{"formula": "Ti3ZrS3Se5", "sg": "Cm", "case": "external pressure of 2 GPa", "xc": "OFR2", "remark": "doubtful: the average over energy may be far from the value at the Fermi level itself, and can even change the other way", "density of states within about 0.4 eV of the Fermi energy [states/eV per atom]": 0.276}
{"formula": "RuW3Ni2Ag2Al8", "sg": "Fmmm", "xc": "r2SCAN", "density of states within about 0.4 eV of the Fermi energy [states/eV per atom]": 0.416, "G_Hill [GPa]": 72.97, "E_VRH [GPa]": 190.9, "ν_VRH": 0.308, "speed of sound (longitudinal, polycrystalline) [km/s]": 5.497, "transverse wave speed cT in a polycrystalline solid [km/s]": 2.897}
{"formula": "MoW5Ir4Ni2", "sg": "Cm", "case": "(001)-plane biaxial strain: +1.2%", "xc": "HSE06", "density of states within about 0.4 eV of the Fermi energy [states/eV per atom]": 0.565}
{"formula": "Hf10Ga6N", "sg": "P-31m", "case": "applied [11-20]–[1-100] shear of +2.25%", "xc": "r2SCAN", "density of states within about 0.4 eV of the Fermi energy [states/eV per atom]": 0.604, "E_strain [meV per atom]": 2.099, "shear stress [GPa]": 1.749}
{"formula": "Mo5Ge3", "sg": "I4/mcm", "case": "-2.25% uniaxial strain parallel to [110]", "xc": "r2SCAN", "density of states within about 0.4 eV of the Fermi energy [states/eV per atom]": 0.642, "E_strain [meV per atom]": 7.935, "uniaxial stress (tension positive) [GPa]": -7.584}
{"formula": "Ni3Sn2Sb", "sg": "Cmcm", "xc": "vdW-DF2", "density of states within about 0.4 eV of the Fermi energy [states/eV per atom]": 0.488}
{"formula": "HfTa3Nb2Ru6", "sg": "P4mm", "xc": "HISS", "density of states within about 0.4 eV of the Fermi energy [states/eV per atom]": 0.403}
{"formula": "Y4AuAsSe2", "sg": "P2/m", "xc": "PBEsol", "density of states within about 0.4 eV of the Fermi energy [states/eV per atom]": 0.520}
{"formula": "Ni12AlP3", "sg": "P4/mmm", "case": "external pressure of 6 GPa", "xc": "HISS", "density of states within about 0.4 eV of the Fermi energy [states/eV per atom]": 0.339}
{"formula": "Sn3Ge7Si2", "sg": "Cm", "xc": "LDA", "density of states within about 0.4 eV of the Fermi energy [states/eV per atom]": 0.135}
{"formula": "LaFe4Al8", "sg": "I4/mmm", "case": "ferromagnetic", "xc": "LAK", "density of states within about 0.4 eV of the Fermi energy [states/eV per atom]": 0.484, "spin polarization near EF [%]": -39.14, "maximum site-projected spin moment [Bohr magnetons]": 2.463}
{"formula": "Ag2BiAsSe4", "sg": "Imma", "case": "external pressure of 1 GPa", "xc": "PBEsol", "density of states within about 0.4 eV of the Fermi energy [states/eV per atom]": 0.176}
{"formula": "PdSiTe", "sg": "Pca2_1", "xc": "r2SCAN", "remark": "doubtful: the average over energy may be far from the value at the Fermi level itself, and can even change the other way", "density of states within about 0.4 eV of the Fermi energy [states/eV per atom]": 0.176}
{"formula": "ScIn2Te4", "sg": "Imma", "xc": "PBEsol", "density of states within about 0.4 eV of the Fermi energy [states/eV per atom]": 0.402}
{"formula": "Hf3Zr2MnGaSb2", "sg": "Amm2", "case": "spin polarization neglected", "xc": "LDA", "density of states within about 0.4 eV of the Fermi energy [states/eV per atom]": 0.974}
{"formula": "MnCo4Te6", "sg": "R-3", "xc": "PBEsol", "remark": "not the ground state", "density of states within about 0.4 eV of the Fermi energy [states/eV per atom]": 0.824, "spin polarization near EF [%]": -10.11, "maximum site-projected spin moment [Bohr magnetons]": 2.726}
{"formula": "Ca3Ni7SiGe", "sg": "R-3m", "case": "R-3m configuration, 100% heteroatomic pairs", "xc": "LDA", "density of states within about 0.4 eV of the Fermi energy [states/eV per atom]": 0.596}
{"formula": "CoNi3Si8", "sg": "Cmmm", "case": "(010)-plane biaxial strain: +2.25%", "xc": "LDA", "density of states within about 0.4 eV of the Fermi energy [states/eV per atom]": 0.210}
{"formula": "Cd3S2Te", "sg": "P-3m1", "xc": "HSE06", "density of states within about 0.4 eV of the Fermi energy [states/eV per atom]": 0.103}
{"formula": "W3VSe3Te5", "sg": "P3m1", "xc": "r2SCAN", "density of states within about 0.4 eV of the Fermi energy [states/eV per atom]": 0.124, "spin polarization near EF [%]": 22.45, "maximum site-projected spin moment [Bohr magnetons]": 1.190}
{"formula": "HfTiZr2O2", "sg": "P1", "case": "at 1.5 GPa", "xc": "r2SCAN", "density of states within about 0.4 eV of the Fermi energy [states/eV per atom]": 0.322}
{"formula": "TiRh4ZnCdAl", "sg": "P4mm", "case": "+2% uniaxial strain along [001]", "xc": "r2SCAN", "density of states within about 0.4 eV of the Fermi energy [states/eV per atom]": 0.279, "E_strain [meV per atom]": 2.768, "uniaxial stress (tension positive) [GPa]": 3.208}
{"formula": "HfZrTi2Pd4Cu4In4", "sg": "I-42m", "case": "lattice fixed to that of HfZrTi2Pd4Cu4Al4", "xc": "PBEsol", "density of states within about 0.4 eV of the Fermi energy [states/eV per atom]": 0.418}
{"formula": "Mn5Ni", "sg": "P6_3/mmc", "xc": "r2SCAN", "remark": "doubtful", "density of states within about 0.4 eV of the Fermi energy [states/eV per atom]": 0.980, "spin polarization near EF [%]": 9.52, "maximum site-projected spin moment [Bohr magnetons]": 3.511}
{"formula": "Ti2Nb6C4AsP3", "sg": "Cm", "xc": "r2SCAN+rVV10", "density of states within about 0.4 eV of the Fermi energy [states/eV per atom]": 0.288}
{"formula": "Ni8CuAu3", "sg": "P-6m2", "case": "at 1.5 GPa", "xc": "GAM", "density of states within about 0.4 eV of the Fermi energy [states/eV per atom]": 1.504, "spin polarization near EF [%]": -72.13, "maximum site-projected spin moment [Bohr magnetons]": 0.617}
{"formula": "Ir7NiGe4", "sg": "C2/m", "xc": "optPBE-vdW", "density of states within about 0.4 eV of the Fermi energy [states/eV per atom]": 0.644}
{"formula": "W6Ni7", "sg": "R-3m", "case": "(0001)-plane biaxial strain: +1.5%", "xc": "PBEsol", "density of states within about 0.4 eV of the Fermi energy [states/eV per atom]": 1.105, "E_strain [meV per atom]": 9.777, "⟨σ∥⟩ (tension positive) [GPa]": 8.112}
{"formula": "TiV2NbO8", "sg": "C222", "xc": "AM05", "density of states within about 0.4 eV of the Fermi energy [states/eV per atom]": 0.511, "spin polarization near EF [%]": 90.82, "maximum site-projected spin moment [Bohr magnetons]": 1.364}
{"formula": "Fe2Mn", "sg": "C2/m", "xc": "PBEsol", "density of states within about 0.4 eV of the Fermi energy [states/eV per atom]": 1.161, "G_Hill [GPa]": 161.7, "E_VRH [GPa]": 394.0, "maximum site-projected spin moment [Bohr magnetons]": 1.423, "ν_VRH": 0.218, "speed of sound (longitudinal, polycrystalline) [km/s]": 7.096}
{"formula": "WCrPd6", "sg": "Pmm2", "case": "lattice fixed to that of WCrNi6", "xc": "r2SCAN", "density of states within about 0.4 eV of the Fermi energy [states/eV per atom]": 0.552, "maximum site-projected spin moment [Bohr magnetons]": 2.677}
{"formula": "MnPt14Sn", "sg": "P4/mmm", "xc": "HSE06", "density of states within about 0.4 eV of the Fermi energy [states/eV per atom]": 0.658, "spin polarization near EF [%]": -11.21, "maximum site-projected spin moment [Bohr magnetons]": 4.387}